Formula, Symmetry, System, Method, Remark, E_form [eV atom⁻¹]
TiAl2BaO6, No. 121, -, GGA-PBEsol, -, -2.79
AlAgMgSe3, No. 8, ordered Cm structure with 57% unlike-atom pairs, BEEF-vdW, doubtful: it includes the strain energy of another functional's geometry, -0.75
Ca4NiCu3, Pmm2, -, TM, doubtful: it includes the strain energy of another functional's geometry, 0.01
Sc4AsSe3, No. 65, -, r²SCAN, -, -1.80